First-principles data

We ran DFT (PBEsol) on KLiZnO2 (P3m1) and found that its conduction-band effective mass is 0.31 m₀.

When Zr3TiBi2Sb2 (No. 156) is calculated with r²SCAN-L, the volume is 25 Å³ per atom.

We ran BEEF-vdW on Ag2WTe4 (No. 121) and found that its computed minimum direct band gap is 0.785 eV.

We ran N12 on BaSrAg2P2 (P-3m1) (remark: doubtful: the gap is so narrow that the bands may be inverted) and found that its harmonic mean of the directional hole effective masses is 0.115 m₀.

We ran hybrid DFT (HSE06) on WTe3Se8 (No. 166) (pressurized to 4 GPa) and found that its density of states within about 0.4 eV of the Fermi energy is 0.304 states/eV per atom.

We ran hybrid DFT (HSE06) on Sc3Zr (No. 25) (remark: doubtful: it includes the strain energy of another functional's geometry) and found that its formation energy per atom is 0.0 eV atom⁻¹.

When CsKAg2O4 (No. 5) (under biaxial strain of -2% in the (001) plane) is calculated with DFT (r2SCAN) (remark: without LO-TO splitting), the highest-frequency Γ mode without LO–TO splitting is 595 cm⁻¹.

We ran hybrid DFT (HSE06) on BaNa2Mg (No. 225) (remark: without LO-TO splitting) and found that its highest-frequency Γ mode without LO–TO splitting is 134 cm⁻¹.

We ran r²SCAN+D3(BJ) on BaSiF6 (Fm-3m) (+3% biaxial strain in the (001) plane) and found that its static dielectric constant is 5.

When GeTiO3 (No. 11) is calculated with r²SCAN+rVV10, the frequency of the highest optical mode at Γ in the computed cell is 815.6 cm⁻¹.

When T′-lanthanum cuprate (under biaxial strain of +3% in the (110) plane) is calculated with DFT (r2SCAN), the lattice parameter a is 4.024 Å, the c-axis lattice parameter is 13.00 Å, the ρ is 6.401 g/cm³, the average distance from each atom to its closest neighbor is 2.232 Å, the distance from copper to the closest atom in its first coordination shell is 2.012 Å and the longest Cu–X distance (X = first-shell neighbor) is 2.012 Å. As measured, unstrained La2CuO4 (Cmce) has a density of 7.03 g/cm³ (single crystal, annealed in N2). As measured, unstrained La2CuO4 (tetragonal K2NiF4 type, I4/mmm) has a = 3.778, c = 13.093 Å.

We ran DFT (r2SCAN) on In2SeI4 (No. 139) (remark: without LO-TO splitting) and found that its highest-frequency Γ mode without LO–TO splitting is 134 cm⁻¹.